{"formula": "gaseous RuMeF3", "case": "name: trifluoro(methyl)ruthenium", "xc": "G0W0@ωB97X-D3(BJ)//ωB97X-D3(BJ)", "remark": "not checked against measurements; a ground state's spin is unsure", "vertical ionization energy from occupied level 1 (counted from the HOMO, degenerate levels as one) [eV]": 10.3, "vertical ionization energy from occupied level 2 (counted from the HOMO, degenerate levels as one) [eV]": 10.9, "vertical ionization energy from occupied level 3 (counted from the HOMO, degenerate levels as one) [eV]": 11.2, "vertical ionization energy from occupied level 4 (counted from the HOMO, degenerate levels as one) [eV]": 11.4, "vertical ionization energy from occupied level 5 (counted from the HOMO, degenerate levels as one) [eV]": 12.6, "vertical ionization energy from occupied level 6 (counted from the HOMO, degenerate levels as one) [eV]": 12.8}
{"formula": "gaseous PdBr", "case": "name: palladium monobromide", "xc": "G0W0@ωB97X-D3(BJ)//ωB97X-D3(BJ)", "remark": "not checked against measurements", "vertical ionization energy from occupied level 1 (counted from the HOMO, degenerate levels as one) [eV]": 9.3, "vertical ionization energy from occupied level 2 (counted from the HOMO, degenerate levels as one) [eV]": 9.8, "vertical ionization energy from occupied level 3 (counted from the HOMO, degenerate levels as one) [eV]": 10.4, "vertical ionization energy from occupied level 4 (counted from the HOMO, degenerate levels as one) [eV]": 11.0, "vertical ionization energy from occupied level 5 (counted from the HOMO, degenerate levels as one) [eV]": 11.2, "vertical ionization energy from occupied level 6 (counted from the HOMO, degenerate levels as one) [eV]": 11.5}
{"formula": "gaseous CH2BrI", "case": "name: bromoiodomethane", "xc": "G0W0@ωB97X-D3(BJ)//ωB97X-D3(BJ)", "vertical ionization energy from occupied level 1 (counted from the HOMO, degenerate levels as one) [eV]": 9.9, "vertical ionization energy from occupied level 2 (counted from the HOMO, degenerate levels as one) [eV]": 10.8, "vertical ionization energy from occupied level 3 (counted from the HOMO, degenerate levels as one) [eV]": 13.4, "vertical ionization energy from occupied level 4 (counted from the HOMO, degenerate levels as one) [eV]": 14.5, "vertical ionization energy from occupied level 5 (counted from the HOMO, degenerate levels as one) [eV]": 16.3}
{"formula": "gaseous TaF2Cl3", "case": "name: trichlorodifluorotantalum", "xc": "G0W0@ωB97X-D3(BJ)//ωB97X-D3(BJ)", "remark": "not checked against measurements", "vertical ionization energy from occupied level 1 (counted from the HOMO, degenerate levels as one) [eV]": 12.6, "vertical ionization energy from occupied level 2 (counted from the HOMO, degenerate levels as one) [eV]": 12.8, "vertical ionization energy from occupied level 3 (counted from the HOMO, degenerate levels as one) [eV]": 13.1, "vertical ionization energy from occupied level 4 (counted from the HOMO, degenerate levels as one) [eV]": 14.4, "vertical ionization energy from occupied level 5 (counted from the HOMO, degenerate levels as one) [eV]": 15.1, "vertical ionization energy from occupied level 6 (counted from the HOMO, degenerate levels as one) [eV]": 15.3}